Calculated properties

Task: estimate the rVV10 result for VZr4S6Se4 [P3m1].
Answer: average volume per atom 23.3 Å^3/atom

Q: What does DFT (PBEsol) give for NbMoCN [P3m1]?
A: The average volume per atom is 10.5 Å^3/atom.

Task: estimate the DFT (PBEsol) result for CeLaCd3Pb3 [P-4m2] (+1.2% (100) biaxial strain).
Answer: average volume per atom 26.3 Å^3/atom

Q: What does vdW-DF-cx give for CaLaIrNi [Amm2]?
A: The average volume per atom is 21.9 Å^3/atom.